compound  symmetry  theory  maximum ρλ over the transport axes [×10⁻¹⁶ Ω m²]  transport spin polarization Pt [%]
Ti3PdPtIn3  No. 174  r2SCAN  50.8  -4